Task: estimate the r²SCAN result for Ta$_{2}$NaSe$_{4}$ [#44].
Answer: root-mean-square Fermi velocity 3.13 10⁵ m/s, plasma frequency along a 2.60 eV, plasma frequency along b 1.09 eV and plasma frequency along c 2.76 eV

Q: What does r²SCAN+rVV10 give for GaRh$_{4}$Ge$_{3}$ [#146]?
A: The formation energy is -0.6 eV/atom.

Q: What does full matrix elements in PBEsol, on HSE06's bands give for Al2GeSe [I-42d]?
A: The electron mobility from full matrix elements is 270 cm²/(V s) and the hole mobility from full matrix elements is 55 cm²/(V s).

Q: What does r²SCAN+rVV10 give for SbSe2 [Cmc21]?
A: The volume is 27 Å³/atom.

Q: What does AMSET without the carriers' screening of phonons (r²SCAN's bands fitted to HSE06's, with spin-orbit coupling) give for ScVO$_{8}$S$_{2}$ [#14]?
A: The Seebeck coefficient with 10¹⁹ electrons per cm³ at 900 K by AMSET is -585 μV/K.

Q: What does Eliashberg theory (on r²SCAN's linear response, with PBEsol's spin-orbit correction) give for Hf$_{3}$Sc$_{2}$N$_{4}$ [#164]?
A: The Sommerfeld coefficient γ in r2SCAN, with any correction for spin-orbit coupling is 9.48 mJ/(mol K²), the superconducting temperature by anisotropic Eliashberg theory in r2SCAN, with any correction for spin-orbit coupling is 0.9 K, the electron-phonon coupling λ is 0.44, the superconducting temperature by isotropic Eliashberg theory is 0.8 K, the London penetration depth without defects in r2SCAN, with any correction for spin-orbit coupling is 78 nm and the coherence length without defects in r2SCAN, with any correction for spin-orbit coupling is 479 nm.

Task: estimate the r²SCAN result for InNi$_{2}$Zr$_{2}$ [#127].
Answer: spin polarisation of the current, negative for the minority spin 0.00 %, lowest plasma frequency of any direction 2.37 eV, highest plasma frequency of any direction 4.98 eV, resistivity times mean free path 16.1 10⁻¹⁶ Ω m², resistivity times mean free path, along the best axis 8.3 10⁻¹⁶ Ω m² and resistivity times mean free path, along the worst axis 30.4 10⁻¹⁶ Ω m²

Task: estimate the r²SCAN result for Sc$_{5}$Si$_{6}$ [#65].
Answer: phonon-limited resistivity at 300 K along the best direction in r2SCAN, with any correction for spin-orbit coupling 12.72 μΩ cm

Q: What does HSE give for Ge$_{3}$As$_{2}$O$_{9}$ [#176]?
A: The computed band gap is 5.1 eV.

Q: What does ensemble Monte Carlo (on r²SCAN's valleys corrected by HSE06) give for Ga$_{2}$MgSiN$_{4}$ [#121]?
A: The drift velocity of electrons at 300 kV/cm is 2.54 10⁷ cm/s.

Task: estimate the r²SCAN+rVV10 result for ScY$_{6}$S$_{8}$ [#225].
Answer: formation energy -2.4 eV/atom

Task: estimate the r²SCAN result for C-type Sc$_{2}$O$_{3}$.
Answer: computed Kane energy of the transition across the least direct gap 0.00 eV

Task: estimate the HSEsol result for TiO(SO4) [Pnma].
Answer: computed band gap 3.8 eV

Task: estimate the strained cells' levels (r²SCAN, without spin-orbit coupling) result for stannite-type CdCu$_{2}$SiTe$_{4}$.
Answer: holes' deformation potential 2.2 eV

Task: estimate the r²SCAN+U+rVV10 result for VNbO$_{5}$ [#85].
Answer: bulk modulus 51 GPa

Q: What does r²SCAN give for PbCa$_{2}$Ge$_{2}$ [#127]?
A: The volume is 26 Å³/atom.